First-principles data

TaNbTiVSe8 [No. 2] | PBEsol | mean distance from Ta to its 6 nearest neighbours 2.552 Å
TaNbO5 [No. 2] | PBEsol | mean distance from Ta to its 6 nearest neighbours 1.999 Å
ZrTaNbMo3C6 [Pm] | PBEsol | mean distance from Ta to its 6 nearest neighbours 2.185 Å | mean distance from Nb to its 6 nearest neighbours 2.196 Å
Hf2Ta3CN4 [Cm] | PBEsol | mean distance from Ta to its 6 nearest neighbours 2.217 Å
ZrTi2TaVN5 [No. 44] | PBE | mean distance from Ta to its 6 nearest neighbours 2.168 Å
TaMoO4 [No. 14] | PBE | mean distance from Ta to its 6 nearest neighbours 2.035 Å
YTaO4 [No. 14] | PBE | mean distance from Ta to its 6 nearest neighbours 2.015 Å
NbTa2VSe8 [No. 2] | r²SCAN (remark: not the ground state) | mean distance from Ta to its 6 nearest neighbours 2.565 Å
HfTaNbTiO8 [No. 35] | PBE | mean distance from Ta to its 6 nearest neighbours 2.010 Å